formula  symmetry  case  method  surface energy per unit area [J/m2]
(010)-oriented orthorhombic BaIr2Sn2 surface  Fddd  5.8 Å thick film  r2SCAN+D3(BJ)  1.20
(10-10)-oriented rhombohedral Mo3Co3Al2 surface  R32  10.0 Å thick film  EAM (force field)  1.65